Computed values

A Ga atom (bonded to 4 O; to 5 O without the defect; 3.28 Å from the defect) at an O vacancy holding two H (charge +2; as one H on metal and a hydroxyl; the missing O was bonded to 3 Ga; nearest metals Ga at 1.8 Å, Ga at 1.8 Å, Ga at 2.3 Å, Ga at 2.9 Å and Ga at 3.3 Å) in amorphous form of Ga2O3 was studied in r2SCAN meta-GGA (remark: not checked against measurements; a learned potential made the glass; without the cell's charged background, about 0.2 eV higher per unit of positive charge; with the core hole its sign may differ), where its Ga 1s XPS binding energy shift (initial-state approximation) referenced to the mean of all Ga sites in the defect-free film equals 0.18 eV and its initial-state Ga 1s core-level binding energy shift relative to the same atom in the defect-free structure equals 0.29 eV.
Within HSE06 hybrid DFT, B migration by the interstitial mechanism in zinc-blende GaSb (space group F-43m) (path: the lowest for long-range travel, charge +1) (remark: a rival form or path lies close; not checked against measurements) is found to have a pressure derivative of the migration barrier, dE_m/dP of 11.5 Å³, a strain derivative of the migration barrier for biaxial strain in the (001) plane (tensile positive), minimum over orientations of -73 meV/%, a strain derivative of the migration barrier for biaxial strain in the (001) plane (tensile positive), maximum over orientations of 13 meV/%, a minimum strain derivative of the migration barrier over orientations, uniaxial stress along [110] (tensile strain positive) of -73 meV/% and a highest change in migration barrier per unit tensile strain over all orientations, uniaxial stress along [110] of 16 meV/%.
Within HSE06-D3(BJ)//r2SCAN+rVV10, the etch step *GaF + HF(g) → *GaF-F + H (on 1 As) (HF splitting its H-F bond; once the site has reacted with 1 HF) on bare In0.5Ga0.5As(110) (1.46 nm² cell) (remark: not checked against measurements; the alloy is an ordered stand-in) is found to have an E_ads of the reactant (negative if bound) of -0.99 eV and a reaction energy from separated reactants to product of -0.08 eV.
Within optB88-vdW//rev-vdW-DF2, the reaction Al(Me-amd)(CH3)2* → Al(Me-amd)(CH3)* + CH3* on Al-terminated Ni2Al3(10-11) (Me-amd: N,N'-dimethylacetamidinate) (remark: the same calculation in rev-vdW-DF2 missed its lab check) is found to have a reaction barrier measured from the adsorbed reactant of 0.53 eV and a TS energy vs. gas-phase reactant of -1.89 eV.
The reaction Si-N + HCl → Si-Cl + H-N of one molecule with one Si-N bond in amorphous Si52N56H16 (a model of Si-rich SiN:H at 13 at.% H concentration) (one typical site, r(Si–N) = 1.75 Å, CN of attacked Si = 1 H + 3 N, CN of leaving N = 3 Si, θ(Si–N–Si) = 108°, 133° from the reacting bond) was studied in PBE0-D3(BJ) on r2SCAN+rVV10 geometries (remark: the same calculation in r2SCAN+rVV10 missed its lab check on reaction energies; the glass is a bond-switching model), where its ΔE_r with respect to the isolated gas molecule and the empty glass host (exothermic if < 0) equals -0.10 eV.
Within LAK on r2SCAN geometries, an O atom (bonded to 1 In and 2 Ga; 2.84 Å from the defect) at an O vacancy holding two H (charge 0; as two H on metals; the missing O was bonded to 3 Ga; nearest metals Ga at 1.9 Å, Ga at 2.0 Å, Ga at 2.1 Å, Ga at 3.7 Å and Ga at 3.9 Å) in amorphous InGaO_x (In/Ga = 1/5) (remark: such values missed their lab check; a learned potential made the glass) is found to have a ¹⁷O quadrupole coupling constant (C_Q) of 5.22 MHz.
An O atom (bonded to 3 In and 1 Zn at 2.02 to 2.38 Å) in amorphous In-Zn oxide (In:Zn = 2:1) (defect-free, quenched sample 7) was studied in r2SCAN meta-GGA (remark: such values missed their lab check; a learned potential made the glass), where its ¹⁷O quadrupole coupling constant (C_Q) equals 4.23 MHz and its asymmetry parameter η of the electric field gradient tensor equals 0.09.
Within HSE06 hybrid DFT, an O atom (bonded to 2 Ga at 1.91 Å and 1 Sn at 2.02 Å; bonded to the added Sn; 4.0 Å into the amorphous InGaZnO4 from the interface) at Sn on Ga's site with added F (charge 0; 5.0 Å into the amorphous InGaZnO4 from the interface) in a stack of atomistic model 2 of the all-amorphous SiO2-on-InGaZnO4 stack (remark: one small model of the interface) is found to have an O IAO charge (ground state) of -0.79 e.
H at the Σ11 (332)[1-10] symmetric tilt grain boundary in fcc Cu (solute coverage 0.83 atoms/nm²) was studied in DFT (PBEsol) (remark: the same calculation in r2SCAN missed its lab check), where its energy change on moving the solute from its most stable bulk Cu site to the most stable segregation site (negative if bound) equals -0.11 eV.
Within PBEsol ΔSCF on r2SCAN+rVV10 geometries, a Ti atom (in C6H18N3Ti; bonded to 3 N, and to P of the surface) of the adsorbed product of the step Ti(NMe2)4 → Ti(NMe2)3* + NMe2* on bare InP(110) (coverage 0.68 per nm²) (remark: not checked against measurements; the product may have lower forms; less sure, as electrons probably drifted into a level that the hole pulls down; less sure for a transition metal in a compound) is found to have a core-level Ti 2p3/2 binding-energy shift (relative to Ti bonded to 4 N in gaseous Ti(NMe2)4) of 0.21 eV.
the aqueous oxidation of the Si-H bond of SiH(CH3)2-H (a cluster model of hydrogen-rich SiC or SiCO) by HO2⁻ (3 further explicit waters, etchant at 1 mol/L, one-step oxidation) was studied in PBE0-D3(BJ)/SMD//B3LYP-D4 (remark: this method missed its lab check), where its Gibbs free energy of activation ΔG‡ at 25 °C for the greatest climb from the reactants or any previously reached minimum equals 78.1 kJ/mol and its log₁₀(k_TST/s⁻¹) per bond (25 °C, [etchant] = 1 M) equals -0.9.
CH3OH adsorbed on Al/Cu-terminated θ-CuAl2(101) was studied in optB88-vdW//rev-vdW-DF2 (remark: the same calculation in rev-vdW-DF2 missed its lab check on binding energies), where its ΔG_ads (harmonic approximation, 200 °C, 10 Pa) equals 0.43 eV, its ΔG_ads (harmonic approximation, 300 °C, 10 Pa) equals 0.66 eV and its ΔG_ads (harmonic approximation, 400 °C, 10 Pa) equals 0.90 eV.
Within r2SCAN+rVV10, the etch step *Ga + *NH + HF(g) + NH3(g) → *Ga-F + *NH-H + NH3(g) (HF splitting its H-F bond over Ga and NH, with NH3 as the proton's relay) on (10-10) face of GaN with one F adsorbed on each topmost Ga site and one H on each topmost N site (0.99 nm² slab model) (remark: the saddle covers only a later part of the step; so low a frequency is only rough) is found to have a lower limit on the imaginary-mode frequency ν_i at the saddle point of 150 cm^-1.
A defect pair of Mn in an interstitial position and a Ga substitutional (Mn_i–Ga_Si) in diamond cubic Si (charge 0, spin 2, about Cs symmetry, nucleus: Si with 4 Si at 2.33 to 2.36 Å, 4.82 Å from the atom with the most spin, mean of 2 alike) was studied in PBEsol on HSE06 geometries (remark: the isotropic part lacks core polarization), where its ²⁹Si isotropic hyperfine coupling constant equals -5.21 MHz and its axial component b of the ²⁹Si hyperfine tensor (A∥ = a + 2b) equals -1.15 MHz.
Al-site Er (Er_Al) in Al4Sb3As (space group No. 215) (chemically ordered alloy) was studied in r2SCAN+rVV10 with HSE06 band edges, where its only stable charge state equals 0.00 e.
Within BEEF-vdW on rev-vdW-DF2 geometries, an ordered monolayer of the carboxylic acid C12H24O2 (R-COOH → RCOO* + H*, R = undecyl, H* on a surface anion) on bare AlN(10-10) (4.32 molecules per nm², 2 per cell) (remark: this kind of calculation missed its lab check; such changes were mostly too negative) is found to have a work function change upon coating (vacuum level shift, no band bending) of -0.44 eV.
Within RPBE at r2SCAN's lattice, Al on Si's site next to Zr on Si's site in alpha-quartz SiO2 (space group P3221) (charge 0, C1 symmetry) is found to have an average distance between the defect Al atom and 3 neighboring O atoms of 1.739 Å.
the aqueous conversion of [Cu(C9H6NO)(H2O)] (distorted T-shaped, singlet, ligand bound by 1 phenolic O and 1 ring N) to [Cu(C9H7NO)(OH)] (T-shaped, singlet, ligand bound by 1 phenolic OH and 1 ring N, protonated at coordinated phenolic O) (balanced by liquid water; ligand, in any protonation state: 8-hydroxyquinolinate) was studied in LC-ωPBE-D3(BJ)/SMD//B3LYP-D4 with no outer waters (remark: not checked against measurements), where its standard Gibbs free energy change at 25 °C equals 10.2 kJ/mol.
the surface reaction N2O_ads → NO_ads + N_ads on Mo(110) with 2.7 × 10¹⁴ cm⁻² of preadsorbed CH2CHCH2 (lateral cell area: 1.12 nm²) was studied in harmonic transition-state theory on optB88-vdW//rev-vdW-DF2 (remark: the same calculation in rev-vdW-DF2 missed its lab check on clean surfaces' barriers), where its 300 °C reverse rate constant per site at unit coverages, log10(k/s⁻¹) equals -7.8 and its log10 of the reactive sticking probability at 300 °C, assuming no blocking by the layer equals 0.0.
Within G0W0@ωB97X-D3(BJ)//ωB97X-D3(BJ), gaseous IrCp(CO)(PMe3) (name: carbonyl(cyclopentadienyl)(trimethylphosphine)iridium) (remark: not checked against measurements) is found to have an ionization energy of occupied level 25, counted from the highest, degenerate levels grouped of 27.0 eV and an ionization energy of occupied level 26, counted from the highest, degenerate levels grouped of 32.7 eV.
an In vacancy near the interface of Al2O3 on In-terminated InP(001) (3.5 Å into the InP from interface 1, the upper cation-terminated (001) face of InP against Al2O3, at a site bonded to 4 P) was studied in TASK (remark: one site in one model; includes a wider rearrangement of the stack; the same calculation in HSE06 missed its lab check), where its effective correlation energy U_eff at charge state -2 equals -0.36 eV.
Zn on Mo's site in MoP (space group P-6m2) was studied in r2SCAN meta-GGA (remark: not checked against measurements), where its dissolution energy of Zn with elemental bulk Zn and Mo as reference states equals 2.84 eV.
Within RPBE, interstitial O at the asymmetric 61.9° grain boundary (1 -5 5)/(-7 -1 1) (Σ17) in fluorite CoSi2 (site ranked 55 of 77 from the most stable by a learned potential, 0.99 solute atoms per nm²) (remark: not checked against measurements; may depend on the cell's size) is found to have a segregation energy relative to the most stable site in bulk CoSi2 (negative if bound) of 0.42 eV.
near-interface O vacancy in Al2O3/Al0.25Ga0.75N(0001) (interface 1 between Al0.25Ga0.75N (Ga face, (0001)) and amorphous Al2O3, 3.1 Å into the Al2O3, 3 Al nearest neighbours) was studied in HISS (remark: one site in one model; not converged with the cell's size; a lower structure may be missing; the same calculation in HSE06 missed its lab check), where its ε(+2/0) − E_VBM, Al0.25Ga0.75N equals 3.54 eV.
Within PBEsol ΔSCF on r2SCAN+rVV10 geometries, an F atom (bonded to C; F-C 1.39 Å; one of 3 alike) of intact adsorbed hexafluorobutadiene on bare β-Si3N4(0001) (coverage 0.67 per nm²) (remark: not checked against measurements; the surface is metastable, as it has a lower form; at best metastable, as a reacted form is lower) is found to have a F 1s core-level shift vs. the mean of the 3 F atoms bonded to C in gas-phase C4F6 of -2.25 eV.
decomposition of SiH2Cl2* to SiHCl2* + H* on Co/Si-terminated CoSi(100) preloaded with 1.9 (EtCp)/nm² (lateral cell area: 1.56 nm²) was studied in r2SCAN+rVV10//rev-vdW-DF2 (remark: not checked against measurements; it may split as it lands; the slab's lower magnetic state isn't used), where its reaction energy at infinite separation of the adsorbed species equals 0.13 eV.
Within optB88-vdW//rev-vdW-DF2, adsorbed atomic N on (111)-oriented iridium precovered with 1.9 × 10¹⁴ EtCp ligands/cm² (lateral cell area: 1.61 nm²) (remark: the same calculation in rev-vdW-DF2 missed its lab check on clean surfaces) is found to have a ΔE_f [NH3(g)/H2(g) reference] of 0.62 eV.
the substitution step from [Hf(OH)4(H2O)2] + C6H5NO2 to [Hf(C6H4NO2)(OH)3(H2O)2] + H2O in water (ligand, in any protonation state: picolinate) was studied in ωB97M-V/SMD//B3LYP-D4 with no outer waters (remark: not checked against measurements, and ωB97M-V/SMD's mean absolute error on binding constants is 9.3 log units), where its logarithmic equilibrium constant log K at 25 °C equals 6.4 and its Δ_rG⦵(25 °C) equals -36.5 kJ/mol.
Within r2SCAN+rVV10, the band of the antisymmetric stretch of H bonded to Hf and Si (mixed with the symmetric stretch of H bonded to Hf and Si; the higher in wavenumber of 2 such; one mode per cell) at the reacting site after the step O-H* + SiH3(NSi2H6) → O-SiH3* + disilazane on HfO2(-111) (monoclinic, hydroxylated, terminal OH 2.3/nm², bridging OH 2.3/nm²) (A_cell = 1.3 nm²) (remark: the product may have lower forms) is found to have a relative contribution of the named vibration to the band of 63 %.
tetragonal SrTiO3(001) with a SrO top layer, initially bare, after 7.4 HBr per nm² are adsorbed (A = 1.21 nm² per surface cell) was studied in r2SCAN+rVV10 (remark: a rebuilt layer, which a real surface needn't reach), where its number of back bonds broken in the simulation cell equals 18.
hydroxylated m-ZrO2(001) (7.5 bridging OH/nm²) after adsorption of 5.6 HCl/nm² (A = 1.07 nm² per surface cell) was studied in r2SCAN+rVV10 (remark: a rebuilt layer, which a real surface needn't reach), where its vacuum level offset between the modified and unmodified surfaces (modified minus unmodified), referenced to the bulk-like region of the slab equals 1.70 eV.
an additional Ar atom in a-Ta4N5 (in one cell, at the most stable site, with nearby atoms N 2.53, N 2.57, Ta 2.58, N 2.69, N 2.70, N 2.77, N 2.86, Ta 3.00, Ta 3.05, Ta 3.12 Å away, without zero-point energy) was studied in RPBE on rescaled r2SCAN geometries (remark: not checked against measurements; a learned potential made the glass), where its E_sol at the most favorable site per atom, from gaseous Ar equals 3.82 eV.